compound & space group & case & functional & remark & result \\
\hline
AlGa$_{3}$P$_{3}$Sb & P3m1, #156 & point defect Mg$_\text{Ga}$ (site 1 of 3), 1 out of 12 & DFT (PBE) & - & theoretical energy separation between the highest filled and lowest empty states 0.000 eV \\
platinum tin selenide (PtSnSe) & P2$_{1}$3, #198 & point defect Bi$_\text{Sn}$, 1 out of 8 & PW91 & - & theoretical energy separation between the highest filled and lowest empty states 0.000 eV \\
indium gallium telluride (InGaTe$_{2}$) & P$\bar{6}$m2, #187 & point defect Hg$_\text{In}$, 1 out of 8 & DFT-LDA & - & theoretical energy separation between the highest filled and lowest empty states 0.000 eV \\
In3GaAs4 & P-43m & Sn substituting for Ga, 1 in 4 & DFT (PBE) & - & theoretical energy separation between the highest filled and lowest empty states 0.000 eV \\
In$_{4}$PAsSb$_{2}$ & I$\bar{4}$, #82 & point defect Sn$_\text{Sb}$ (site 1 of 2), 1 out of 8 & DFT-LDA & - & theoretical energy separation between the highest filled and lowest empty states 0.000 eV \\
In$_{5}$P$_{3}$AsSb & Cm, #8 & - & DFT (PBE) & - & theoretical energy separation between the highest filled and lowest empty states 0.000 eV \\
Mo$_{2}$W$_{2}$Se$_{7}$Te & P3m1, #156 & point defect V$_\text{Mo}^{0}$ (next to 6 Se), 36-atom supercell & HSEsol & - & theoretical energy separation between the highest filled and lowest empty states 0.000 eV; total spin magnetic moment of the cell 0.002 μB; maximum atom-resolved spin moment 0.001 μB \\
rhombohedral Al$_{4}$C$_{3}$ & - & point defect V$_\text{C}^{0}$ (6-fold site), -1.5% biaxial strain in the (0001) plane, 28-atom supercell & HSE06 hybrid DFT & - & theoretical energy separation between the highest filled and lowest empty states 0.000 eV \\
SnSi$_{2}$Ge$_{3}$ & Imm2, #44 & point defect Si$_\text{Sn}^{0}$, 30-atom supercell & DFT (PBE) & - & theoretical energy separation between the highest filled and lowest empty states 0.126 eV \\
molybdenum selenide (MoSe$_{2}$) & - & point defect Se$_\text{Mo}^{0}$ in a sheet, 36-atom supercell & HSE06 hybrid DFT & - & theoretical energy separation between the highest filled and lowest empty states 0.695 eV \\
molybdenum chromium germanide (MoCr$_{2}$Ge$_{6}$) & C222, #21 & point defect V$_\text{Ge}^{0}$ (next to 2 Cr, 5 Ge and 3 Mo), 36-atom supercell & r2SCAN meta-GGA & doubtful: the moment doesn't fit the electron count, so bands are partly filled on this k-mesh & theoretical energy separation between the highest filled and lowest empty states 0.000 eV \\
PbSnS2 & R-3m & neutral Sn-on-Pb antisite, 28-atom cell & r2SCAN meta-GGA & - & theoretical energy separation between the highest filled and lowest empty states 0.070 eV \\
aluminum gallium phosphide (Al$_{2}$GaP$_{3}$) & P3m1, #156 & point defect Ga$_\text{P}^{0}$ (next to 1 Al and 3 Ga), 24-atom supercell & DFT-LDA & - & theoretical energy separation between the highest filled and lowest empty states 0.000 eV \\
cristobalite-type BAsO$_{4}$ & I$\bar{4}$, #82 & point defect V$_\text{B}^{0}$, 30-atom supercell & revPBE+D3(BJ) & - & theoretical energy separation between the highest filled and lowest empty states 1.466 eV \\
potassium sulfide (KS) & P$\bar{6}$2m, #189 & point defect Br$_\text{S}$ (site 2 of 2), doped with 16.7% bromine & DFT-LDA & - & theoretical energy separation between the highest filled and lowest empty states 0.000 eV \\
ZrHfS$_{2}$TeSe & Pm, #6 & point defect Cl$_\text{S}$ (site 4 of 4), 1 out of 8 & DFT-LDA & - & theoretical energy separation between the highest filled and lowest empty states 0.000 eV \\
Sn$_{3}$Ge$_{4}$Si$_{3}$ & R3m, #160 & point defect V$_\text{Ge}^{0}$ (next to 3 Ge and 1 Sn), 30-atom supercell & r2SCAN meta-GGA & - & theoretical energy separation between the highest filled and lowest empty states 0.000 eV \\
silver copper nitride (AgCu$_{8}$N$_{3}$) & Cmmm, #65 & point defect Pb$_\text{Cu}$ (site 1 of 3), 1 out of 16 & DFT (PBEsol) & - & theoretical energy separation between the highest filled and lowest empty states 0.000 eV \\
tin germanide (SnGe$_{3}$) & P3m1, #156 & point defect H$_\text{i}^{0}$, 32-atom supercell & optB86b-vdW & - & theoretical energy separation between the highest filled and lowest empty states 0.000 eV \\
ZnHg$_{2}$TeS$_{2}$ & Cm, #8 & point defect Te$_\text{Zn}^{0}$, 30-atom supercell & HSE06+D3(BJ) & - & theoretical energy separation between the highest filled and lowest empty states 0.593 eV; total spin magnetic moment of the cell 0.000 μB; maximum atom-resolved spin moment 0.008 μB \\
Hf3Si3P8 & C2 & neutral P-on-Si antisite (4-fold site), 28-atom cell & rev-vdW-DF2 & - & theoretical energy separation between the highest filled and lowest empty states 0.000 eV \\
cesium mercury antimonide (CsHgSb) & P6$_{3}$/mmc, #194 & point defect Sn$_\text{Sb}$, doped with 12.5% tin & r2SCAN meta-GGA & - & theoretical energy separation between the highest filled and lowest empty states 0.000 eV \\
BiSb$_{3}$Se$_{6}$ & - & point defect V$_\text{Se}^{0}$ (site 1 of 6) in a sheet, 20-atom supercell & DFT (PBE) & - & theoretical energy separation between the highest filled and lowest empty states 0.337 eV \\
stishovite (SiO2) & P42/mnm & N substituting for O, 12.5% N & mBJ & - & theoretical energy separation between the highest filled and lowest empty states 3.365 eV \\